Rb2Hg3Te2 in C2/m was studied in r2SCAN+rVV10, where its effective electron mass in the b direction equals 0.14 m0, its electron mass 13° off the ab-plane normal equals 0.19 m0 and its effective mass mn* for electrons 13° away from the a axis equals 0.83 m0.
CsKEu2Bi2 in P4mm was studied in r2SCAN+rVV10, where its me* in the ab plane equals 0.76 m0 and its me*[001] equals 0.72 m0.
Within r2SCAN+rVV10, C2H6ClCuSe in P2_1/c is found to have a me* (24° from [10−1]) of 1.2 m0, an effective electron mass in the b direction of 1.3 m0 and an electron effective mass along [101] of 5.5 m0.
La2HgO4 in C2/m was studied in r²SCAN, where its effective mass mn* for electrons 16° away from the a axis equals 0.87 m0, its effective electron mass in the b direction equals 1.4 m0 and its electron mass 16° off the ab-plane normal equals 3.5 m0.
NaEuPO4 in Cmcm was studied in r²SCAN, where its me*[001] equals 0.46 m0, its me*[100] equals 0.47 m0 and its effective electron mass in the b direction equals 0.48 m0.
Within r²SCAN, NaSeO2Br in P21/m is found to have an effective electron mass in the b direction of 0.21 m0, an effective mass of electrons at an angle of 13° to the crystallographic c axis of 1.7 m0 and a me* (13° from a*) of 20 m0.
Within r²SCAN, Tl2Ti(IO3)6 in R-3 is found to have a me* in the ab plane of 4.1 m0 and a me*[001] of 7.2 m0.
Within r2SCAN+U+rVV10, K2NiCl4 in I4/mmm is found to have a me* in the ab plane of 1.7 m0.
Sr5Bi3H in I4/mcm was studied in r2SCAN+rVV10, where its me* in the ab plane equals 0.48 m0 and its me*[001] equals 0.73 m0.
Within r2SCAN+rVV10, YHAt2 in P6_3/mmc is found to have a me* in the ab plane of 1.1 m0 and a me*[001] of 0.40 m0.
MgMnHfSe4 in Imma was studied in r²SCAN, where its effective electron mass in the b direction equals 0.34 m0, its me*[100] equals 0.46 m0 and its me*[001] equals 1.6 m0.
Within r²SCAN, RaSrTa2O7 in Immm is found to have an effective electron mass in the b direction of 0.33 m0 and a me*[100] of 0.34 m0.
Within r²SCAN, dellaite (Ca6Si3O11(OH)2) is found to have an effective mass of electrons at an angle of 10° to the crystallographic c axis of 0.53 m0, an electron effective mass me* (16° off the b-axis) of 0.55 m0 and a me* (18° from a*) of 0.57 m0.
Rb2Cd2SeS2 in C2/m was studied in r2SCAN+rVV10, where its me* (25° from [101]) equals 0.22 m0, its effective electron mass in the b direction equals 0.27 m0 and its me* (8° from [10−1]) equals 0.36 m0.
Ba3DyInS6 in R-3c was studied in r2SCAN+rVV10, where its me* in the ab plane equals 1.1 m0 and its me*[001] equals 0.40 m0.
Within r²SCAN, BaAu2O4 in I4_1/a is found to have a me* in the ab plane of 5.6 m0 and a me*[001] of 4.1 m0.